Simulation summary

We ran HSE06+D3(BJ) on near-interface V_O, amorphous SiO2 on 1L MoS2 (3.5 Å into the amorphous SiO2 from interface 2, at a site bonded to 2 Si) (remark: one site in one model; a metastable level; includes a wider rearrangement of the stack; not converged with the cell's size; this method missed its lab check) and found that its trap level Et(+2/+1) measured from EV of the MoS2 monolayer is 0.71 eV, its (+2/+1) transition level below the conduction band minimum of monolayer MoS2 is 1.41 eV, its E(+2/+1) − EV, with EV of amorphous SiO2 is 3.46 eV, its depth of the (+2/+1) defect level below the conduction band edge of amorphous SiO2 is 4.01 eV, its trap level Et(+1/0) measured from EV of the MoS2 monolayer is 0.01 eV and its (+1/0) transition level below the conduction band minimum of monolayer MoS2 is 2.11 eV.

When near-interface V_O, amorphous Al2O3 on 1L MoS2 (4.4 Å into the amorphous Al2O3 from interface 1, at a site bonded to 3 Al) is calculated with TASK (remark: one site in one model; one charge is only metastable; includes a wider rearrangement of the stack; not converged with the cell's size; a lower structure may be missing; the same calculation in HSE06 missed its lab check), the trap level Et(+2/+1) measured from EV of the MoS2 monolayer is 2.66 eV and the trap level Et(+2/0) measured from EV of the MoS2 monolayer is 2.61 eV.

When H at an interstitial site near the interface between the MoS2 monolayer and its amorphous HfO2 overlayer (0.4 Å into the monolayer MoS2 from interface 2, bonded to 1 O at charge +1, bonded to 1 S at charge -1) is calculated with TASK (remark: one site in one model; a metastable level in HSE06; the same calculation in HSE06 missed its lab check), the trap level Et(0/-1) measured from EV of the MoS2 monolayer is 1.69 eV.

When the (V_N + F) complex near the h-BN/monolayer-MoS2 interface (1.8 Å into the h-BN from interface 1) is calculated with HSE06+D3(BJ) (remark: one site in one model; a metastable level; includes a wider rearrangement of the stack; this method missed its lab check), the trap level Et(+2/+1) measured from EV of the MoS2 monolayer is 1.75 eV.